Calculations on nitrogen incorporated in place of oxygen in an amorphous oxide of In, Ga and Zn in the atomic ratio 2:1:1 (at an O site originally bonded to Zn at 1.99 Å, Zn at 2.02 Å, In at 2.15 Å, In at 2.17 Å, Fermi level at the conduction band minimum, against ½N2 and ½O2) with DD-PBE0 (remark: a learned potential made the glass; not checked against measurements, and a related check on crystals missed; one site in one model) yield a defect formation energy E^f[X^q] for q = +1 of 6.81 eV and a defect formation energy E^f[X^q] for q = -1 of 3.62 eV.

Calculations on CH₃N(CH₃)CH₂C(CH₂)O on Ni-terminated delta-Ni₂Si(100) (axes b < a < c) with RPBE//rev-vdW-DF2 (remark: the same calculation in rev-vdW-DF2 missed its lab check) yield a formation energy w.r.t. CH₄(g) + H₂O(g) + NH₃(g) + H₂(g) of 6.14 eV.

With HISS, we obtain for missing oxygen atom in amorphous In-Ga-Zn oxide with In, Ga and Zn in the atomic ratio 2:1:3 (mean over sites, Fermi level at the conduction band minimum, against ½O2) (remark: a learned potential made the glass; not checked against measurements) a defect formation energy E^f[X^q] for q = +2 of 3.89 eV.

With r²SCAN+rVV10//rev-vdW-DF2, we obtain for CH₂C(O)CC(C)O adsorbed on the Mo(321) surface (remark: the same calculation in rev-vdW-DF2 missed its lab check) a formation energy w.r.t. CH₄(g) + H₂O(g) + H₂(g) of 3.84 eV.

With rev-vdW-DF2, we obtain for CH3CH(CH3)N adsorbed on Si-terminated CoSi2(111) (remark: this method missed its lab check) a formation energy w.r.t. CH₄(g) + NH₃(g) + H₂(g) of 2.00 eV.

Calculations on AlH adsorbed on the Ru(0001) surface with rev-vdW-DF2 (remark: this method missed its lab check) yield a formation energy using bulk aluminum and the gas-phase H₂ molecule as references of -1.24 eV.

With HSE06 (relaxed in HSE06), we obtain for N on O's site in amorphous In-Ga oxide (In:Ga = 1:1) (at an O site originally bonded to Ga at 1.83 Å, In at 2.09 Å, In at 2.10 Å, Fermi level at the conduction band minimum, against ½N2 and ½O2) (remark: a learned potential made the glass; not checked against measurements, and a related check on crystals missed; one site in one model) a defect formation energy E^f[X^q] for q = 0 of 4.64 eV and a defect formation energy E^f[X^q] for q = -1 of 4.20 eV.

Calculations on Ta((CH3)3CNH2)(NH2) adsorbed on N-terminated ε-TaN(10-11) with rev-vdW-DF2 (remark: this method missed its lab check) yield an E_f (vs. Ta(s), CH₄(g), NH₃(g), H₂(g)) of 0.33 eV.

With HISS, we obtain for amorphous indium gallium zinc oxide (In:Ga:Zn = 4:2:3 in atomic ratio) with interstitial hydrogen (mean over sites, Fermi level at the conduction band minimum, against ½H2) (remark: a learned potential made the glass; not checked against measurements) a defect formation energy E^f[X^q] for q = +1 of -0.48 eV and an E_form at charge -1 (only hydride sites included at charge -1) of 0.85 eV.

Calculations on atomic N adsorbed on Al/Co-terminated CoAl(110) with rev-vdW-DF2 (remark: this method missed its lab check) yield a formation energy with NH₃(g) and H₂(g) as reference states of 0.05 eV.

Calculations on the adsorption complex of cyclo[CH(Si)CHCHCHCH] on the (011) plane of MnP-type RhSi terminated by Si atoms (b the shortest axis, c the longest) with optB88-vdW//rev-vdW-DF2 (remark: the same calculation in rev-vdW-DF2 missed its lab check) yield a formation energy w.r.t. SiH₄(g) + CH₄(g) + H₂(g) of 4.57 eV.

With HSE06 (relaxed in HSE06), we obtain for amorphous indium zinc oxide (In:Zn = 1:3 in atomic ratio) with interstitial fluorine (at a site where it rests at charge -1 as a fluoride ion, with F bonded to In at 2.15 Å, Zn at 2.16 Å, Zn at 2.24 Å, Fermi level at the conduction band minimum, against ½F2) (remark: a learned potential made the glass; not checked against measurements; one site in one model) a defect formation energy E^f[X^q] for q = -1 of -2.84 eV.

With RPBE//rev-vdW-DF2, we obtain for SiF₂N(CH₃)₂/MoSi₂(10-11) (hexagonal phase, Si termination) (remark: the same calculation in rev-vdW-DF2 missed its lab check) a formation energy relative to CH₄(g), NH₃(g), SiH₄(g), HF(g) and H₂(g) of -0.57 eV.

With DD-PBE0, we obtain for Cl on O's site in amorphous In-Ga-Zn oxide (In:Ga:Zn = 2:2:1) (mean over sites, Fermi level at the conduction band minimum, against ½Cl2 and ½O2) (remark: a learned potential made the glass; not checked against measurements) a defect formation energy E^f[X^q] for q = +1 of 2.40 eV.

Calculations on an interstitial N2 molecule in amorphous In-Zn oxide (In:Zn = 2:1) (at a site beside a void where it rests at charge 0 as an N2 molecule, with N bonded to no metal, and N bonded to no metal, Fermi level at the conduction band minimum, against N2 gas) with HISS (remark: a learned potential made the glass; not checked against measurements; without dispersion; one site in one model) yield a defect formation energy E^f[X^q] for q = 0 of 0.61 eV.

Calculations on Ni(CH2CHCH2)Cp adsorbed on Al/Ni-terminated NiAl(110) precovered with 2.1 CH2CHCH2 per nm² (0.94 nm² cell) with optB88-vdW//rev-vdW-DF2 (remark: the same calculation in rev-vdW-DF2 missed its lab check on clean surfaces) yield a formation energy (against Ni(CH2CHCH2)Cp(g)) of -0.90 eV and a shift in adsorption energy vs. the clean surface (positive if weaker) of -0.20 eV.